Calculated properties

Calculations on the reaction Ru(tmm)(CO)3 → RuC7H6O3* (in which the surface's O-H bond parts; Ru(tmm)(CO)3 = tricarbonyl(trimethylenemethane)ruthenium) at a full inhibitor layer of (dimethylamino)trimethylsilane (bound by SiMe3(NMe2) + H* → SiC3H9* + C2H7N; 3.1 per nm²) on surface-hydroxylated (-111)-oriented monoclinic HfO2 carrying 2.3 terminally bound and 2.3 bridged OH per nm² (1.31 nm² cell, gas at 10 Pa) with transition-state theory on rev-vdW-DF2//r2SCAN+rVV10 (remark: not checked against measurements; a higher saddle may lie on the way; other bonds change too; the product can fall back, so it assumes a further step that takes 1 s; with estimated vibrations) yield a log10 of the net rate per site in s⁻¹ at 150 °C, ignoring competing reactions of -52.4, a log10 of the net rate per site in s⁻¹ at 250 °C, ignoring competing reactions of -45.3 and a log10 of the net rate per site in s⁻¹ at 350 °C, ignoring competing reactions of -40.4.
With transition-state theory on rev-vdW-DF2//r2SCAN+rVV10, we obtain for the reaction [C11H19O2]* + Ru(EtCp)2 → EtCp* + [C11H19O2]Ru(EtCp)* (Ru(EtCp)2 = bis(ethylcyclopentadienyl)ruthenium) at a full inhibitor layer of 2,2,6,6-tetramethyl-3,5-heptanedione (enol) (bound by Hthd → C11H19O2* + ½ H2; 1.7 per nm²), less one molecule per cell, on bare TiN(100) slab (1.78 nm² cell, gas at 10 Pa) (remark: not checked against measurements; from a constrained structure, not a true saddle; its electronic state is in doubt; the final products' energy is unknown; with estimated vibrations) a log10 of the net rate per site in s⁻¹ at 150 °C, ignoring competing reactions of -53.8, a log10 of the net rate per site in s⁻¹ at 250 °C, ignoring competing reactions of -43.8 and a log10 of the net rate per site in s⁻¹ at 350 °C, ignoring competing reactions of -36.9.